Computed values

With SevenNet-0 (machine-learned potential), we obtain for Be4CuCd in F-43m a vL (polycrystal) of 5.746 km/s, a vt (polycrystal) of 2.566 km/s and a Debye characteristic temperature from elastic data of 393.9 K.